## pristine Cu(111), O atom (bonded to C; one of 2 alike) of intact adsorbed CoCp(CO)2, coverage 1.14 per nm²
r²SCAN+rVV10 results
O-C bond distance: 1.17 angstrom
z − z(top heavy atom of the adsorbate-free surface): 2.7 angstrom

## H-capped silicon (100)-(2×1) surface, one H on each atom of the dimers, reaction aniline → NHPh* + H* (by N-H scission, opening one of the surface's Si-Si bonds), 1.18 nm² cell
HSE06-D3(BJ)//r²SCAN+rVV10 results
remark: r2SCAN+rVV10 missed its lab check on barriers; the saddle covers only part of the step
reaction barrier from the adsorbed state: 1.02 eV
transition-state energy relative to the separated reactants: 0.54 eV

## gaseous SnI, name: tin monoiodide
PBE0-D3(BJ)//ωB97X-D3(BJ) results
remark: not checked against measurements; probably a little low, as the bonds to iodine come out too short
EA_vert: 1.35 eV
vertical detachment energy of the anion: 1.54 eV

## reaction Ta((CH3)3CN)(N(CH3)2)* → Ta(N(CH3)2)* + (CH3)3CN* on Si-terminated TaSi2(10-12)
RPBE//rev-vdW-DF2 results
ETS − EIS, with the adsorbed reactant as initial state: 1.48 eV

## the reaction C2H4* → 2 CH2* on Mo(111)
harmonic transition-state theory on r²SCAN+rVV10//rev-vdW-DF2 results
remark: the same calculation in rev-vdW-DF2 missed its lab check on barriers
decadic logarithm of the forward rate coefficient in s⁻¹ at 200 °C: 3.5
decadic logarithm of the forward rate coefficient in s⁻¹ at 300 °C: 5.2
decadic logarithm of the forward rate coefficient in s⁻¹ at 400 °C: 6.4
log10 of the backward rate constant in site⁻¹ s⁻¹ at 300 °C and unit coverages: 5.3
log10 of the probability of reaction per surface impingement from the gas at 300 °C: 0.0

## the sublimation Ga2(C7H13N2)2(Me)4(s) → Ga2(C7H13N2)2(Me)4(g) (C7H13N2 has SMILES CC(C)[N-]C1=NCCC1), molecular crystal, space group P21/c, 2 formula units per primitive cell, hypothetical packing copied from the Al analogue
r²SCAN+rVV10//rev-vdW-DF2 results
remark: the same calculation in rev-vdW-DF2 missed its lab check on differences between like compounds
electronic energy change on sublimation (no vibrational terms): 147.0 kJ mol⁻¹
ΔH_sub(298 K): 141.3 kJ mol⁻¹

## Ir(ads) on Ir(111) (I precoverage: 5.8 atoms per nm²), 1.03 nm² cell
rev-vdW-DF2 results
remark: this method missed its lab check on clean surfaces
formation energy referenced to solid Ir: 0.82 eV
weakening of adsorption relative to the clean surface (positive if weaker): -1.01 eV

## amorphous In-Ga-Zn oxide (In:Ga:Zn = 2:1:1), O atom (bonded to 4 In; 2.95 Å from the defect) at interstitial H (charge +1; as a hydroxyl; nearest metals In at 2.7 Å, In at 2.7 Å, In at 2.8 Å, In at 3.2 Å and Ga at 3.4 Å)
r2SCAN results
remark: such values missed their lab check; a learned potential made the glass
¹⁷O C_Q: -1.71 MHz
EFG asymmetry parameter η: 0.73